At the RPBE on rescaled r2SCAN geometries level, a free-standing 3.03 nm thick (111) film of OsAl (Pm-3m) (35 atomic layers, both faces Al-terminated, 300 K, current along [1-21]) (remark: not checked against measurements) shows a width-normalized ballistic conductance at ΔEF = -0.2 eV of 35.6 G₀/nm, a width-normalized ballistic conductance at ΔEF = -0.1 eV of 36.0 G₀/nm, a width-normalized ballistic conductance at ΔEF = +0.1 eV of 30.2 G₀/nm and a width-normalized ballistic conductance at ΔEF = +0.2 eV of 29.1 G₀/nm. At the r2SCAN level, a free-standing 1.99 nm thick (001) film of Al3Hf (I4/mmm) (D022 structure, 9 atomic layers, both faces Al-terminated, 300 K, current along [110]) (remark: not checked against measurements) shows a ballistic conductance divided by width (Gb/W) of 10.4 G₀/nm, a ballistic conductance per unit area of 0.404 ×10¹⁵ S/m², a bulk-normalized ballistic conductance per area of 0.869 and a conductivity relative to bulk at the same constant relaxation time of 0.616. According to r2SCAN, a free-standing (100) nanofilm (thickness 0.8 nm) of copper dialuminide (No. 140) (8 atomic layers, both faces Al-terminated and cut 1.09 Å above the next Al layer, with 3.5 Cl atoms/nm² adsorbed in an ordered layer on the top face, 300 K, current along [001]) (remark: not checked against measurements) has a ballistic conductance divided by width (Gb/W) of 7.86 G₀/nm, a ballistic conductance per unit area of 0.762 ×10¹⁵ S/m², a bulk-normalized ballistic conductance per area of 0.683, a conductivity relative to bulk at the same constant relaxation time of 0.514 and a ballistic conductance normalised by that of the bare film for the same transport direction of 0.930. At the PBEsol on rescaled r2SCAN geometries level, a free-standing (11-20) nanofilm (thickness 0.68 nm) of ruthenium (No. 194) (5 atomic layers, with 5 N atoms/nm² adsorbed in an ordered layer on the top face, 300 K, current along [1-100]) (remark: not checked against measurements; functionals differ widely on its moments) shows a width-normalized ballistic conductance at ΔEF = -0.2 eV of 6.31 G₀/nm, a width-normalized ballistic conductance at ΔEF = -0.1 eV of 5.45 G₀/nm, a width-normalized ballistic conductance at ΔEF = +0.1 eV of 7.36 G₀/nm and a width-normalized ballistic conductance at ΔEF = +0.2 eV of 6.59 G₀/nm. According to RPBE on rescaled r2SCAN geometries, a free-standing 3.12 nm thick (111) film of AuAl2 (Fm-3m) (27 atomic layers, both faces Al-terminated and cut 0.87 Å above the next Au layer, 300 K, current along [1-21]) (remark: not checked against measurements) has a width-normalized ballistic conductance at ΔEF = -0.2 eV of 23.9 G₀/nm, a width-normalized ballistic conductance at ΔEF = -0.1 eV of 23.0 G₀/nm, a width-normalized ballistic conductance at ΔEF = +0.1 eV of 22.5 G₀/nm and a width-normalized ballistic conductance at ΔEF = +0.2 eV of 22.2 G₀/nm. According to r2SCAN, a free-standing 1.9 nm thick (10-10) film of Pd2Al3 (P-3m1) (16 atomic layers, both faces Al-terminated, 300 K, current along [0001]) (remark: not checked against measurements) has a width-normalized ballistic conductance at ΔEF = -0.2 eV of 8.38 G₀/nm, a width-normalized ballistic conductance at ΔEF = -0.1 eV of 8.00 G₀/nm, a width-normalized ballistic conductance at ΔEF = +0.1 eV of 8.06 G₀/nm and a width-normalized ballistic conductance at ΔEF = +0.2 eV of 8.47 G₀/nm. According to RPBE on rescaled r2SCAN geometries, a free-standing (0001) nanofilm (thickness 0.65 nm) of osmium (No. 194) (3 atomic layers, with 7.7 H atoms/nm² adsorbed in an ordered layer on the top face, 300 K, current along [1-100]) (remark: not checked against measurements) has a ballistic conductance divided by width (Gb/W) of 11.0 G₀/nm, a ballistic conductance per unit area of 1.31 ×10¹⁵ S/m², a bulk-normalized ballistic conductance per area of 1.17, a conductivity relative to bulk at the same constant relaxation time of 0.917 and a ballistic conductance normalised by that of the bare film for the same transport direction of 0.909. According to PBEsol on rescaled r2SCAN geometries, a free-standing (001) nanofilm (thickness 2.98 nm) of titanium disilicide (No. 70) (with a the shortest axis and c the longest, 14 atomic layers, with 5.1 N atoms/nm² adsorbed in an ordered layer on the top face, 300 K, current along [100]) (remark: not checked against measurements; functionals differ widely on its moments) has a ballistic conductance divided by width (Gb/W) of 20.8 G₀/nm, a ballistic conductance per unit area of 0.542 ×10¹⁵ S/m², a bulk-normalized ballistic conductance per area of 0.806, a conductivity relative to bulk at the same constant relaxation time of 0.606 and a ballistic conductance normalised by that of the bare film for the same transport direction of 0.992. According to PBEsol on rescaled r2SCAN geometries, a free-standing 3.07 nm thick (111) film of Al3Sc (Pm-3m) (13 atomic layers, with 3.5 F atoms/nm² adsorbed in an ordered layer on the top face, 300 K, current along [1-21]) (remark: not checked against measurements) has a width-normalized ballistic conductance at ΔEF = -0.2 eV of 14.8 G₀/nm, a width-normalized ballistic conductance at ΔEF = -0.1 eV of 13.6 G₀/nm, a width-normalized ballistic conductance at ΔEF = +0.1 eV of 14.2 G₀/nm and a width-normalized ballistic conductance at ΔEF = +0.2 eV of 13.8 G₀/nm. According to r2SCAN, a free-standing (112) nanofilm (thickness 1.13 nm) of niobium arsenide (No. 109) (10 atomic layers, unlike faces with the top one Nb-terminated, with 3.2 Cl atoms/nm² adsorbed in an ordered layer on the top face, 300 K, current along [11-1]) (remark: not checked against measurements; magnetic here, unlike the bulk, perhaps spuriously; functionals differ widely on its moments; very sensitive to the Fermi level) has a width-normalized ballistic conductance at ΔEF = -0.2 eV of 1.66 G₀/nm, a width-normalized ballistic conductance at ΔEF = -0.1 eV of 0.748 G₀/nm, a width-normalized ballistic conductance at ΔEF = +0.1 eV of 1.47 G₀/nm and a width-normalized ballistic conductance at ΔEF = +0.2 eV of 2.84 G₀/nm. According to PBEsol on rescaled r2SCAN geometries, a free-standing 3.06 nm thick (11-20) film of WC (P-6m2) (21 atomic layers, 300 K, current along [1-100]) (remark: not checked against measurements; functionals differ widely on its moments) has a width-normalized ballistic conductance at ΔEF = -0.2 eV of 13.7 G₀/nm, a width-normalized ballistic conductance at ΔEF = -0.1 eV of 12.3 G₀/nm, a width-normalized ballistic conductance at ΔEF = +0.1 eV of 11.5 G₀/nm and a width-normalized ballistic conductance at ΔEF = +0.2 eV of 10.6 G₀/nm. At the r2SCAN level, a free-standing 0.44 nm thick (100) film of TaN (Fm-3m) (2 atomic layers, 300 K, current along [011]) (remark: not checked against measurements) shows a width-normalized ballistic conductance at ΔEF = -0.2 eV of 9.56 G₀/nm, a width-normalized ballistic conductance at ΔEF = -0.1 eV of 9.92 G₀/nm, a width-normalized ballistic conductance at ΔEF = +0.1 eV of 10.7 G₀/nm and a width-normalized ballistic conductance at ΔEF = +0.2 eV of 10.8 G₀/nm. According to r2SCAN, a free-standing (111) nanofilm (thickness 0.39 nm) of tantalum carbide (No. 225) (3 atomic layers, both faces Ta-terminated, 300 K, current along [10-1]) (remark: not checked against measurements) has a ballistic conductance divided by width (Gb/W) of 3.19 G₀/nm, a ballistic conductance per unit area of 0.639 ×10¹⁵ S/m², a bulk-normalized ballistic conductance per area of 0.595 and a conductivity relative to bulk at the same constant relaxation time of 0.202. At the RPBE on rescaled r2SCAN geometries level, a free-standing 1.78 nm thick (10-10) film of Ti (P63/mmc) (14 atomic layers, both faces Ti-terminated and cut 0.85 Å above the next layer, 300 K, current along [1-210]) (remark: not checked against measurements; functionals differ widely on its moments) shows a ballistic conductance divided by width (Gb/W) of 14.5 G₀/nm, a ballistic conductance per unit area of 0.623 ×10¹⁵ S/m², a bulk-normalized ballistic conductance per area of 1.01, a conductivity relative to bulk at the same constant relaxation time of 0.848 and a relative contribution of the majority spin channel to the total ballistic conductance of 56 %.